Within HISS + transition-state theory with r²SCAN prefactors, interstitial H in amorphous In-Ga-Zn oxide (In:Ga:Zn = 2:3:1) (mean over samples) (remark: a learned potential made the glass; the activation energy is too high, to judge by measurements) is found to have an Arrhenius E<sub>a</sub> of defect diffusivity D, charge +1, 100–400 °C of 1.44 eV.
H interstitial defect in a low-density amorphous InGaZnO<sub>4</sub> network (5.53 g cm⁻³) (mean over samples) was studied in r²SCAN + transition-state theory (remark: a learned potential made the glass; the activation energy is too high, to judge by measurements), where its Arrhenius E<sub>a</sub> of defect diffusivity D, charge +1, 100–400 °C equals 1.26 eV.
oxygen vacancy (V_O) in amorphous indium gallium oxide with In:Ga = 1:1 (180-atom sample no. 1) was studied in HSE06 + transition-state theory with r²SCAN prefactors (remark: a learned potential made the glass; not checked against measurements), where its Arrhenius E<sub>a</sub> of defect diffusivity D, charge +2, 100–400 °C equals 1.46 eV and its log D<sub>0</sub> (base 10, D<sub>0</sub> in cm²/s) from the Arrhenius relation D = D<sub>0</sub> exp(-E<sub>a</sub>/kT), q = +2, 100 to 400 °C equals -1.6.
H interstitial in amorphous In-Ga-Zn-O (In:Ga:Zn = 4:2:3) (168-atom sample no. 1) was studied in HISS + transition-state theory with r²SCAN prefactors (remark: a learned potential made the glass; the activation energy is too high, to judge by measurements; the highest saddle's energy is only estimated), where its Arrhenius E<sub>a</sub> of defect diffusivity D, charge +1, 100–400 °C equals 1.67 eV and its log D<sub>0</sub> (base 10, D<sub>0</sub> in cm²/s) from the Arrhenius relation D = D<sub>0</sub> exp(-E<sub>a</sub>/kT), q = +1, 100 to 400 °C equals -0.2.
a-Ga-Zn-O (Ga:Zn = 1:1) containing an H_i defect (162-atom sample no. 7) was studied in HSE06 + transition-state theory with r²SCAN prefactors (remark: a learned potential made the glass; the activation energy is too high, to judge by measurements), where its Arrhenius E<sub>a</sub> of defect diffusivity D, charge +1, 100–400 °C equals 1.30 eV and its log D<sub>0</sub> (base 10, D<sub>0</sub> in cm²/s) from the Arrhenius relation D = D<sub>0</sub> exp(-E<sub>a</sub>/kT), q = +1, 100 to 400 °C equals -1.3.
H interstitial in amorphous In-Ga-Zn-O (In:Ga:Zn = 3:1:1) (168-atom sample no. 8) was studied in HSE06 + transition-state theory with r²SCAN prefactors (remark: a learned potential made the glass; the activation energy is too high, to judge by measurements), where its Arrhenius E<sub>a</sub> of defect diffusivity D, charge +1, 100–400 °C equals 1.48 eV and its log D<sub>0</sub> (base 10, D<sub>0</sub> in cm²/s) from the Arrhenius relation D = D<sub>0</sub> exp(-E<sub>a</sub>/kT), q = +1, 100 to 400 °C equals -0.4.
V_O defect in amorphous In-Ga-Zn oxide, In/Ga/Zn = 1/4/1 (174-atom sample no. 4) was studied in r²SCAN + transition-state theory (remark: a learned potential made the glass; not checked against measurements), where its Arrhenius E<sub>a</sub> of defect diffusivity D, charge +2, 100–400 °C equals 0.88 eV and its log D<sub>0</sub> (base 10, D<sub>0</sub> in cm²/s) from the Arrhenius relation D = D<sub>0</sub> exp(-E<sub>a</sub>/kT), q = +2, 100 to 400 °C equals -1.3.
Within HSE06 (relaxed in HSE06) + transition-state theory with r²SCAN prefactors, a-In-Ga-O (In:Ga = 2:1) containing an H_i defect (mean over samples) (remark: a learned potential made the glass; the activation energy is too high, to judge by measurements) is found to have an Arrhenius E<sub>a</sub> of defect diffusivity D, charge +1, 100–400 °C of 1.29 eV.
a-In-Zn-O (In:Zn = 5:1) containing an H_i defect (174-atom sample no. 7) was studied in HSE06 (relaxed in HSE06) + transition-state theory with r²SCAN prefactors (remark: a learned potential made the glass; the activation energy is too high, to judge by measurements), where its Arrhenius E<sub>a</sub> of defect diffusivity D, charge +1, 100–400 °C equals 1.06 eV and its log D<sub>0</sub> (base 10, D<sub>0</sub> in cm²/s) from the Arrhenius relation D = D<sub>0</sub> exp(-E<sub>a</sub>/kT), q = +1, 100 to 400 °C equals -2.5.
Within HISS + transition-state theory with r²SCAN prefactors, an O vacancy in amorphous In-Zn oxide (In:Zn = 1:5) (150-atom sample no. 5) (remark: a learned potential made the glass; not checked against measurements; the highest saddle's energy is only estimated) is found to have an Arrhenius E<sub>a</sub> of defect diffusivity D, charge +2, 100–400 °C of 1.52 eV and a log D<sub>0</sub> (base 10, D<sub>0</sub> in cm²/s) from the Arrhenius relation D = D<sub>0</sub> exp(-E<sub>a</sub>/kT), q = +2, 100 to 400 °C of -0.7.
Within HISS + transition-state theory with r²SCAN prefactors, interstitial H in amorphous In-Zn oxide (In:Zn = 2:1) (168-atom sample no. 4) (remark: a learned potential made the glass; the activation energy is too high, to judge by measurements) is found to have an Arrhenius E<sub>a</sub> of defect diffusivity D, charge +1, 100–400 °C of 1.30 eV and a log D<sub>0</sub> (base 10, D<sub>0</sub> in cm²/s) from the Arrhenius relation D = D<sub>0</sub> exp(-E<sub>a</sub>/kT), q = +1, 100 to 400 °C of -2.1.
an O vacancy in amorphous Ga-Zn oxide (Ga:Zn = 5:1) (174-atom sample no. 8) was studied in HSE06 + transition-state theory with r²SCAN prefactors (remark: a learned potential made the glass; not checked against measurements), where its Arrhenius E<sub>a</sub> of defect diffusivity D, charge +2, 100–400 °C equals 1.87 eV and its log D<sub>0</sub> (base 10, D<sub>0</sub> in cm²/s) from the Arrhenius relation D = D<sub>0</sub> exp(-E<sub>a</sub>/kT), q = +2, 100 to 400 °C equals -1.3.
H interstitial in amorphous In-Ga-Zn-O (In:Ga:Zn = 1:1:4) (mean over samples) was studied in HSE06 + transition-state theory with r²SCAN prefactors (remark: a learned potential made the glass; the activation energy is too high, to judge by measurements), where its Arrhenius E<sub>a</sub> of defect diffusivity D, charge +1, 100–400 °C equals 1.17 eV.
Within r²SCAN + transition-state theory, V_O defect in amorphous In-Ga-Zn oxide, In/Ga/Zn = 5/1/3 (168-atom sample no. 3) (remark: a learned potential made the glass; not checked against measurements) is found to have an Arrhenius E<sub>a</sub> of defect diffusivity D, charge +2, 100–400 °C of 1.58 eV and a log D<sub>0</sub> (base 10, D<sub>0</sub> in cm²/s) from the Arrhenius relation D = D<sub>0</sub> exp(-E<sub>a</sub>/kT), q = +2, 100 to 400 °C of -0.4.
an O vacancy in amorphous In-Ga oxide (In:Ga = 3:1) (180-atom sample no. 2) was studied in r²SCAN + transition-state theory (remark: a learned potential made the glass; not checked against measurements), where its Arrhenius E<sub>a</sub> of defect diffusivity D, charge +2, 100–400 °C equals 1.48 eV and its log D<sub>0</sub> (base 10, D<sub>0</sub> in cm²/s) from the Arrhenius relation D = D<sub>0</sub> exp(-E<sub>a</sub>/kT), q = +2, 100 to 400 °C equals -1.5.
a-In-Zn-O (In:Zn = 1:2) containing an H_i defect (156-atom sample no. 6) was studied in r²SCAN + transition-state theory (remark: a learned potential made the glass; the activation energy is too high, to judge by measurements), where its Arrhenius E<sub>a</sub> of defect diffusivity D, charge +1, 100–400 °C equals 1.17 eV and its log D<sub>0</sub> (base 10, D<sub>0</sub> in cm²/s) from the Arrhenius relation D = D<sub>0</sub> exp(-E<sub>a</sub>/kT), q = +1, 100 to 400 °C equals -0.8.
H interstitial in amorphous In-Ga-Zn-O (In:Ga:Zn = 4:1:1) (174-atom sample no. 2) was studied in r²SCAN + transition-state theory (remark: a learned potential made the glass; the activation energy is too high, to judge by measurements), where its Arrhenius E<sub>a</sub> of defect diffusivity D, charge +1, 100–400 °C equals 1.01 eV and its log D<sub>0</sub> (base 10, D<sub>0</sub> in cm²/s) from the Arrhenius relation D = D<sub>0</sub> exp(-E<sub>a</sub>/kT), q = +1, 100 to 400 °C equals -2.8.
H interstitial in amorphous In-Ga-Zn-O (In:Ga:Zn = 5:1:6) (162-atom sample no. 4) was studied in HSE06 + transition-state theory with r²SCAN prefactors (remark: a learned potential made the glass; the activation energy is too high, to judge by measurements), where its Arrhenius E<sub>a</sub> of defect diffusivity D, charge +1, 100–400 °C equals 1.00 eV and its log D<sub>0</sub> (base 10, D<sub>0</sub> in cm²/s) from the Arrhenius relation D = D<sub>0</sub> exp(-E<sub>a</sub>/kT), q = +1, 100 to 400 °C equals -1.6.
an O vacancy in amorphous In-Zn oxide (In:Zn = 1:1) (162-atom sample no. 3) was studied in r²SCAN + transition-state theory (remark: a learned potential made the glass; not checked against measurements), where its Arrhenius E<sub>a</sub> of defect diffusivity D, charge +2, 100–400 °C equals 0.75 eV and its log D<sub>0</sub> (base 10, D<sub>0</sub> in cm²/s) from the Arrhenius relation D = D<sub>0</sub> exp(-E<sub>a</sub>/kT), q = +2, 100 to 400 °C equals -3.8.
Within DD-PBE0 + transition-state theory with r²SCAN prefactors, H interstitial in amorphous In-Ga-Zn-O (In:Ga:Zn = 1:3:2) (168-atom sample no. 3) (remark: a learned potential made the glass; the activation energy is too high, to judge by measurements) is found to have an Arrhenius E<sub>a</sub> of defect diffusivity D, charge +1, 100–400 °C of 1.72 eV and a log D<sub>0</sub> (base 10, D<sub>0</sub> in cm²/s) from the Arrhenius relation D = D<sub>0</sub> exp(-E<sub>a</sub>/kT), q = +1, 100 to 400 °C of -1.4.
Within HSE06 + transition-state theory with r²SCAN prefactors, oxygen vacancy (V_O) in amorphous indium zinc oxide with In:Zn = 1:3 (153-atom sample no. 3) (remark: a learned potential made the glass; not checked against measurements; the highest saddle's energy is only estimated) is found to have an Arrhenius E<sub>a</sub> of defect diffusivity D, charge +2, 100–400 °C of 1.65 eV and a log D<sub>0</sub> (base 10, D<sub>0</sub> in cm²/s) from the Arrhenius relation D = D<sub>0</sub> exp(-E<sub>a</sub>/kT), q = +2, 100 to 400 °C of -1.3.
hydrogen interstitial in a-Ga<sub>2</sub>O<sub>3</sub> (mean over samples) was studied in HSE06 (relaxed in HSE06) + transition-state theory with r²SCAN prefactors (remark: a learned potential made the glass; the activation energy is too high, to judge by measurements), where its Arrhenius E<sub>a</sub> of defect diffusivity D, charge +1, 100–400 °C equals 1.30 eV.
Within HSE06 (relaxed in HSE06) + transition-state theory with r²SCAN prefactors, V_O defect in amorphous In-Ga-Zn oxide, In/Ga/Zn = 1/3/6 (154-atom sample no. 3) (remark: a learned potential made the glass; not checked against measurements) is found to have an Arrhenius E<sub>a</sub> of defect diffusivity D, charge +2, 100–400 °C of 1.52 eV and a log D<sub>0</sub> (base 10, D<sub>0</sub> in cm²/s) from the Arrhenius relation D = D<sub>0</sub> exp(-E<sub>a</sub>/kT), q = +2, 100 to 400 °C of -1.0.
an O vacancy in amorphous In-Ga-Zn oxide (In:Ga:Zn = 2:1:3) (162-atom sample no. 4) was studied in HSE06 (relaxed in HSE06) + transition-state theory with r²SCAN prefactors (remark: a learned potential made the glass; not checked against measurements; corrected for the glass's own relaxation), where its Arrhenius E<sub>a</sub> of defect diffusivity D, charge +2, 100–400 °C equals 1.60 eV and its log D<sub>0</sub> (base 10, D<sub>0</sub> in cm²/s) from the Arrhenius relation D = D<sub>0</sub> exp(-E<sub>a</sub>/kT), q = +2, 100 to 400 °C equals -0.8.
Within HISS + transition-state theory with r²SCAN prefactors, an O vacancy in amorphous In-Ga-Zn oxide (In:Ga:Zn = 10:1:1) (177-atom sample no. 1) (remark: a learned potential made the glass; not checked against measurements) is found to have an Arrhenius E<sub>a</sub> of defect diffusivity D, charge +2, 100–400 °C of 1.53 eV and a log D<sub>0</sub> (base 10, D<sub>0</sub> in cm²/s) from the Arrhenius relation D = D<sub>0</sub> exp(-E<sub>a</sub>/kT), q = +2, 100 to 400 °C of -0.4.
oxygen vacancy (V_O) in amorphous gallium zinc oxide with Ga:Zn = 2:1 (mean over samples) was studied in DD-PBE0 + transition-state theory with r²SCAN prefactors (remark: a learned potential made the glass; not checked against measurements), where its Arrhenius E<sub>a</sub> of defect diffusivity D, charge +2, 100–400 °C equals 1.64 eV.
Within HISS + transition-state theory with r²SCAN prefactors, V_O defect in amorphous In-Ga-Zn oxide, In/Ga/Zn = 3/2/1 (174-atom sample no. 4) (remark: a learned potential made the glass; not checked against measurements; corrected for the glass's own relaxation; a lower path may be missing) is found to have an Arrhenius E<sub>a</sub> of defect diffusivity D, charge +2, 100–400 °C of 1.78 eV and a log D<sub>0</sub> (base 10, D<sub>0</sub> in cm²/s) from the Arrhenius relation D = D<sub>0</sub> exp(-E<sub>a</sub>/kT), q = +2, 100 to 400 °C of -1.1.
Within HSE06 (relaxed in HSE06) + transition-state theory with r²SCAN prefactors, a-In-Ga-O (In:Ga = 1:2) containing an H_i defect (mean over samples) (remark: a learned potential made the glass; the activation energy is too high, to judge by measurements) is found to have an Arrhenius E<sub>a</sub> of defect diffusivity D, charge +1, 100–400 °C of 1.35 eV.